Computed values

Within HISS, O vacancy near the amorphous Al2O3/amorphous In3GaZn2O8 interface (4.2 Å into the amorphous In3GaZn2O8 from interface 2, at a site bonded to 3 In) (remark: one site in one model; shallow levels aren't counted; the defect moves or rebonds away from this site; a lower structure may be missing) is found to have a q for E_VBM ≤ EF ≤ E_CBM in a-In3GaZn2O8 of 2 e.